DFT results

Calculations on a Te-on-Pb antisite defect in tetragonal lead(II) tellurite with r2SCAN with HSE06 band edges yield a zero phonon line (hole capture at charge -2) of 2.46 eV, a relaxation energy (hole capture at charge -2) of 0.73 eV, an emission peak if radiative (hole capture at charge -2) of 1.73 eV and an emission width at 300 K (hole capture at charge -2) of 0.51 eV.
With r2SCAN+rVV10 with HSE06 band edges, we obtain for Te at the Sb position in stibnite antimony(III) sulfide (on the 4c site with fractional coordinates (0.03, 0.25, 0.17)) a zero phonon line (electron capture at charge 0) of 0.93 eV, a relaxation energy (electron capture at charge 0) of 0.48 eV, a mean phonon energy (electron capture at charge 0) of 21 meV, a lower bound on the Huang Rhys factor (electron capture at charge 0) of 22.7, a classical barrier to nonradiative capture (electron capture at charge 0) of 0.11 eV and an emission peak if radiative (electron capture at charge 0) of 0.46 eV.
Calculations on As at the S position in barium trisulfide (BaS3) (P-42_1m) (on the 2c site with fractional coordinates (0, 0.5, 0.21)) with r2SCAN+rVV10 with HSE06 band edges yield a zero phonon line (hole capture at charge -1) of 1.28 eV, a relaxation energy (hole capture at charge -1) of 0.38 eV, a mean phonon energy (hole capture at charge -1) of 29 meV, a lower bound on the Huang Rhys factor (hole capture at charge -1) of 13.1, a classical barrier to nonradiative capture (hole capture at charge -1) of 0.53 eV and an emission peak if radiative (hole capture at charge -1) of 0.90 eV.
Calculations on La on Ba's site in double perovskite Ba2YSbO6 (Fm-3m) with r2SCAN with HSE06 band edges yield a zero phonon line (hole capture at charge -1) of 4.05 eV, a relaxation energy (hole capture at charge -1) of 1.31 eV, a mean phonon energy (hole capture at charge -1) of 61 meV, a lower bound on the Huang Rhys factor (hole capture at charge -1) of 21.6, a classical barrier to nonradiative capture (hole capture at charge -1) of 1.43 eV and an emission peak if radiative (hole capture at charge -1) of 2.74 eV.